Computed values

crystal; symmetry; system; theory; result
chalcopyrite silver indium disulfide; I-42d, No. 122; Na incorporated on the Ag sublattice (NaAg), 10% Na-doped; hybrid DFT (HSE06); "lattice parameter along the a axis 5.946 Å; length of lattice vector c 11.32 Å; average distance from the impurity site to the 4 nearest atoms 2.692 Å; per-atom volume change ΔV/V_0 0.760 %"
Zr3Au2Al; Fd-3m; Zn substituting for Au, 1 in 8; DFT (r2SCAN); substitution energy 0.43 eV
chalcopyrite silver thioaluminate; -; Rh incorporated on the Al sublattice (RhAl), 1 in every 8 substituted; DFT (r2SCAN); "net spin magnetisation per cell 2 Bohr magnetons; largest atomic spin magnetic moment 1.147 Bohr magnetons"
C3Lu2N6; R32, No. 155; -; hybrid DFT (HSE06); ΔE_f -0.83 eV per atom